Simulation summary

Calculations on CH3CCHCCH(a) → CH2CCHCCH(a) + H(a) on CoSi(100)-Co/Si with harmonic transition-state theory on r²SCAN+rVV10//rev-vdW-DF2 (remark: the same calculation in rev-vdW-DF2 missed its lab check on barriers; the slab's lower magnetic state isn't used) yield a log10 of the forward rate constant in s⁻¹ (200 °C) of 4.1, a log10 of the forward rate constant in s⁻¹ (300 °C) of 5.6, a log10 of the forward rate constant in s⁻¹ (400 °C) of 6.7 and a log10 of the backward rate constant in s⁻¹ (300 °C, per site at unit coverages) of 10.0.
Calculations on CF3* → CF2* + F* on Ir(111) with harmonic transition-state theory on RPBE//rev-vdW-DF2 yield a log10 of the forward rate constant in s⁻¹ (200 °C) of 8.2, a log10 of the forward rate constant in s⁻¹ (300 °C) of 8.9, a log10 of the forward rate constant in s⁻¹ (400 °C) of 9.4 and a log10 of the backward rate constant in s⁻¹ (300 °C, per site at unit coverages) of 10.7.
Calculations on the reaction SiCl* + H* → HCl* + Si* on Si-terminated MnP-type RhSi(011) (axes b < a < c) with harmonic transition-state theory on RPBE//rev-vdW-DF2 yield a log10 of the forward rate constant in s⁻¹ (200 °C, per site at unit coverages) of -1.8, a log10 of the forward rate constant in s⁻¹ (300 °C, per site at unit coverages) of 0.8, a log10 of the forward rate constant in s⁻¹ (400 °C, per site at unit coverages) of 2.7 and a log10 of the backward rate constant in s⁻¹ (300 °C, per site at unit coverages) of 8.8.
With harmonic transition-state theory on rev-vdW-DF2, we obtain for the reaction Rh(acac)3* → Rh(CH3C(O)CHC(CH2)O)(acac)2* + H* on Rh(111) precovered with 10.2 Si per nm² (1.57 nm² cell, acac: acetylacetonate) (remark: this method missed its lab check on clean surfaces' barriers; the barrier may be too high, as the path starts above the reactants' lowest state; the surface itself rearranges; may be too fast, as any rise to the separated fragments isn't counted) a log10 of the forward rate constant in s⁻¹ (200 °C) of 2.8, a log10 of the forward rate constant in s⁻¹ (300 °C) of 4.3, a log10 of the forward rate constant in s⁻¹ (400 °C) of 5.4 and a log10 of the reaction probability per collision from the gas (300 °C) of -0.3.
Calculations on BHCl* → BH* + Cl* on Cu(111) with harmonic transition-state theory on r²SCAN+rVV10//rev-vdW-DF2 (remark: the same calculation in rev-vdW-DF2 missed its lab check on barriers) yield a log10 of the forward rate constant in s⁻¹ (200 °C) of 8.2, a log10 of the forward rate constant in s⁻¹ (300 °C) of 9.0, a log10 of the forward rate constant in s⁻¹ (400 °C) of 9.6 and a log10 of the backward rate constant in s⁻¹ (300 °C, per site at unit coverages) of 8.0.
Calculations on CH3CN* → CH2CN* + H* on Mo(110) with harmonic transition-state theory on RPBE//rev-vdW-DF2 yield a log10 of the forward rate constant in s⁻¹ (200 °C) of 3.3, a log10 of the forward rate constant in s⁻¹ (300 °C) of 5.0, a log10 of the forward rate constant in s⁻¹ (400 °C) of 6.2, a log10 of the backward rate constant in s⁻¹ (300 °C, per site at unit coverages) of 7.9 and a log10 of the reaction probability per collision from the gas (300 °C) of 0.0.
Calculations on the reaction CH2CHCHCH2O* → CH2CHCHCH2* + O* on Ru(0001) with harmonic transition-state theory on r²SCAN+rVV10//rev-vdW-DF2 (remark: the same calculation in rev-vdW-DF2 missed its lab check on barriers) yield a log10 of the forward rate constant in s⁻¹ (200 °C) of 6.1, a log10 of the forward rate constant in s⁻¹ (300 °C) of 7.4, a log10 of the forward rate constant in s⁻¹ (400 °C) of 8.4 and a log10 of the backward rate constant in s⁻¹ (300 °C, per site at unit coverages) of -3.8.
Calculations on CNH(a) → CN(a) + H(a) on CoSi2(110)-Co/Si with harmonic transition-state theory on optB88-vdW//rev-vdW-DF2 (remark: the same calculation in rev-vdW-DF2 missed its lab check on barriers) yield a log10 of the forward rate constant in s⁻¹ (200 °C) of 4.4, a log10 of the forward rate constant in s⁻¹ (300 °C) of 5.8, a log10 of the forward rate constant in s⁻¹ (400 °C) of 6.8 and a log10 of the backward rate constant in s⁻¹ (300 °C, per site at unit coverages) of 8.2.
With harmonic transition-state theory on RPBE//rev-vdW-DF2, we obtain for the reaction Cu(iPr-amd)* → Cu* + iPr-amd* on Al-terminated θ-CuAl2(001) precovered with 6.6 CH3 per nm² (1.83 nm² cell, iPr-amd: N,N'-diisopropylacetamidinate) (remark: the surface itself rearranges; the layer rearranges into a higher form than its reference, and a lower one may exist; may be too fast, as any rise to the separated fragments isn't counted) a log10 of the forward rate constant in s⁻¹ (200 °C) of -0.6, a log10 of the forward rate constant in s⁻¹ (300 °C) of 1.7, a log10 of the forward rate constant in s⁻¹ (400 °C) of 3.4 and a log10 of the reaction probability per collision from the gas (300 °C, if the layer doesn't block it) of -18.1.
Calculations on the reaction OH* → H* + O* on Mo/N-terminated β-Mo2N(001) with harmonic transition-state theory on RPBE//rev-vdW-DF2 yield a log10 of the forward rate constant in s⁻¹ (200 °C) of 5.9, a log10 of the forward rate constant in s⁻¹ (300 °C) of 7.2, a log10 of the forward rate constant in s⁻¹ (400 °C) of 8.1 and a log10 of the backward rate constant in s⁻¹ (300 °C, per site at unit coverages) of 3.8.
With harmonic transition-state theory on RPBE//rev-vdW-DF2, we obtain for the reaction MoOCl4* + Si* → MoOCl3* + SiCl* on Mo/Si-terminated tetragonal MoSi2(110) (remark: the barrier may be too low, as DFT didn't follow the whole path) a log10 of the forward rate constant in s⁻¹ (200 °C, per site at unit coverages) of 1.4, a log10 of the forward rate constant in s⁻¹ (300 °C, per site at unit coverages) of 3.3, a log10 of the forward rate constant in s⁻¹ (400 °C, per site at unit coverages) of 4.6 and a log10 of the backward rate constant in s⁻¹ (300 °C, per site at unit coverages) of -1.8.
With harmonic transition-state theory on r²SCAN+rVV10//rev-vdW-DF2, we obtain for the reaction cyclo[CCCHCHCH]* → CHCHCHCC* on Ni-terminated δ-Ni2Si(100) (axes b < a < c) (remark: the same calculation in rev-vdW-DF2 missed its lab check on barriers) a log10 of the forward rate constant in s⁻¹ (200 °C) of -0.5, a log10 of the forward rate constant in s⁻¹ (300 °C) of 1.9, a log10 of the forward rate constant in s⁻¹ (400 °C) of 3.6 and a log10 of the backward rate constant in s⁻¹ (300 °C) of 7.3.
Calculations on the elementary step CHNH* → HCN* + H* over the silicon-terminated (021) facet of C49-phase TiSi2 (axis convention a < c < b) with harmonic transition-state theory on rev-vdW-DF2 (remark: this method missed its lab check on barriers) yield a log10 of the forward rate constant in s⁻¹ (200 °C) of 6.0, a log10 of the forward rate constant in s⁻¹ (300 °C) of 7.2, a log10 of the forward rate constant in s⁻¹ (400 °C) of 8.0 and a log10 of the backward rate constant in s⁻¹ (300 °C, per site at unit coverages) of 4.4.
With harmonic transition-state theory on optB88-vdW//rev-vdW-DF2, we obtain for the reaction Pt(CH3C(O)CHC(CH2)O)* → Pt* + CH3C(O)CHC(CH2)O* on Si-terminated PtSi(011) (axes b < a < c) (remark: the same calculation in rev-vdW-DF2 missed its lab check on barriers) a log10 of the forward rate constant in s⁻¹ (200 °C) of 9.7, a log10 of the forward rate constant in s⁻¹ (300 °C) of 10.2, a log10 of the forward rate constant in s⁻¹ (400 °C) of 10.5 and a log10 of the backward rate constant in s⁻¹ (300 °C, per site at unit coverages) of 9.4.
Calculations on cyclo[CH(O)CHCHCHCH]_ads → Cp_ads + O_ads on the (111) facet of Ni with harmonic transition-state theory on r²SCAN+rVV10//rev-vdW-DF2 (remark: the same calculation in rev-vdW-DF2 missed its lab check on barriers) yield a log10 of the forward rate constant in s⁻¹ (200 °C) of 8.8, a log10 of the forward rate constant in s⁻¹ (300 °C) of 9.6, a log10 of the forward rate constant in s⁻¹ (400 °C) of 10.2 and a log10 of the backward rate constant in s⁻¹ (300 °C, per site at unit coverages) of -0.6.
With harmonic transition-state theory on RPBE//rev-vdW-DF2, we obtain for the reaction W((CH3)3CN)(N(CH3)2)* → W(N(CH3)2)* + (CH3)3CN* on W(110) (remark: an earlier saddle may be higher; the saddle is mainly another motion than the bond's breaking) a log10 of the forward rate constant in s⁻¹ (200 °C) of 4.4, a log10 of the forward rate constant in s⁻¹ (300 °C) of 5.8, a log10 of the forward rate constant in s⁻¹ (400 °C) of 6.8 and a log10 of the backward rate constant in s⁻¹ (300 °C, per site at unit coverages) of 8.0.